## CaLaAuCu in Amm2
HSE06 results
remark: without LO-TO splitting
highest Γ-point phonon frequency: 180 cm-1

## SnAgPd2 in Fm-3m
SevenNet-0 (machine-learned potential) results
elastic constant C11: 121.8 GPa
elastic constant C12: 123.4 GPa
elastic constant C44: 31.57 GPa

## Cd3ZnSe4 in R3m, at 3 GPa
PBEsol results
lowest optical-branch frequency at the BZ center (negative for an imaginary mode): 22.76 cm-1

## Li4GaBr5 in I4/m
PBEsol results
aggregate shear-wave velocity VS: 1.957 km s⁻¹
Debye temperature from elastic constants: 231.3 K